DFT results

TiFeO3 [Amm2] by r²SCAN → largest spin moment on one atom 3.525 μB [measured: TiFeO3 (R-3): ordered moment = 4 μB (for Fe, approximate, neutron diffraction)]
SrCaS4 [P2/c] by HSE06 → lowest optical phonon at the zone centre (negative if imaginary) 58.19 cm⁻¹
AuCd [Pnma], at the lattice parameters of AuGa by rMS-RPBEl → density of states within about 0.2 eV of the Fermi level 0.281 states/eV per atom
OsFeP4 [P2/m] by M05 → computed band gap 2.03 eV